When Ge on Si's site next to interstitial Si in diamond cubic Si (Fd-3m) (net spin 1 μB at charge +1 and 0 μB at charge 0, in a metastable form at charge +1) is calculated with HISS (remark: it has rearranged away from the named sites; one charge is never the lowest (negative U); such barriers missed their lab check, and real ones can be far lower), the electron capture barrier from Marcus theory (initial charge state +1) is 0.30 eV and the Marcus hole-capture barrier, q = 0 is 0.04 eV. We ran HISS on substitutional Zn on the Zr site (Zn_Zr) in monoclinic ZrO2 (P2_1/c, monoclinic) (total spin moment of 2 μB in the +2 charge state and 1 μB in the +1 charge state) (remark: the same atoms are lower as another defect; one charge is never the lowest (negative U); such barriers missed their lab check, and real ones can be far lower) and found that its electron capture barrier from Marcus theory (initial charge state +2) is 1.85 eV.